detailed balance with unit sticking on rev-vdW-DF2 run on SiH3N(C(CH3)(NCH3))(CH3) adsorbed on Si-terminated CoSi2(111) (remark: this method missed its lab check on binding energies) finished: log10 of the desorption rate constant in s⁻¹ (200 °C) = 8.4, log10 of the desorption rate constant in s⁻¹ (300 °C) = 10.2, log10 of the desorption rate constant in s⁻¹ (400 °C) = 11.5
detailed balance with unit sticking on r2SCAN+rVV10//rev-vdW-DF2 run on surface-bound C2H4 on aluminum-terminated Al3Ti(110) (remark: the same calculation in rev-vdW-DF2 missed its lab check on binding energies) finished: log10 of the desorption rate constant in s⁻¹ (200 °C) = 11.6, log10 of the desorption rate constant in s⁻¹ (300 °C) = 12.5, log10 of the desorption rate constant in s⁻¹ (400 °C) = 13.1
detailed balance with unit sticking on RPBE//rev-vdW-DF2 run on NO adsorbed on Al-terminated γ-TiAl(110) (remark: the same calculation in rev-vdW-DF2 missed its lab check on binding energies) finished: log10 of the desorption rate constant in s⁻¹ (200 °C) = -12.6, log10 of the desorption rate constant in s⁻¹ (300 °C) = -7.5, log10 of the desorption rate constant in s⁻¹ (400 °C) = -3.8
detailed balance with unit sticking on r2SCAN+rVV10//rev-vdW-DF2 run on MoF5 surface species on an MoSi2(112) slab (tetragonal, Si-terminated) (remark: the same calculation in rev-vdW-DF2 missed its lab check on binding energies) finished: log10 of the desorption rate constant in s⁻¹ (200 °C) = -17.3, log10 of the desorption rate constant in s⁻¹ (300 °C) = -11.1, log10 of the desorption rate constant in s⁻¹ (400 °C) = -6.8
detailed balance with unit sticking on optB88-vdW//rev-vdW-DF2 run on MoI3(ads) on Mo(321) (remark: the same calculation in rev-vdW-DF2 missed its lab check on binding energies; a bond is so stretched that an adsorbate may be little more than its pieces; some starts fell apart, so it may be short-lived) finished: log10 of the desorption rate constant in s⁻¹ (200 °C) = -67.2, log10 of the desorption rate constant in s⁻¹ (300 °C) = -52.4, log10 of the desorption rate constant in s⁻¹ (400 °C) = -41.9
detailed balance with unit sticking on optB88-vdW//rev-vdW-DF2 run on O2(ads) on Ir(211) (remark: the same calculation in rev-vdW-DF2 missed its lab check on binding energies) finished: log10 of the desorption rate constant in s⁻¹ (200 °C) = -10.4, log10 of the desorption rate constant in s⁻¹ (300 °C) = -5.7, log10 of the desorption rate constant in s⁻¹ (400 °C) = -2.5
detailed balance with unit sticking on r2SCAN+rVV10//rev-vdW-DF2 run on SiI4/CoSi(100) with mixed Co/Si termination (remark: the same calculation in rev-vdW-DF2 missed its lab check on binding energies; an adsorbate has partly split; the slab's lower magnetic state isn't used) finished: log10 of the desorption rate constant in s⁻¹ (200 °C) = -20.4, log10 of the desorption rate constant in s⁻¹ (300 °C) = -14.0, log10 of the desorption rate constant in s⁻¹ (400 °C) = -9.5
detailed balance with unit sticking on r2SCAN+rVV10//rev-vdW-DF2 run on ZnCl2(ads) on Co(0001) (remark: the same calculation in rev-vdW-DF2 missed its lab check on binding energies; some starts fell apart, so it may be short-lived) finished: log10 of the desorption rate constant in s⁻¹ (200 °C) = -3.3, log10 of the desorption rate constant in s⁻¹ (300 °C) = -0.2, log10 of the desorption rate constant in s⁻¹ (400 °C) = 2.0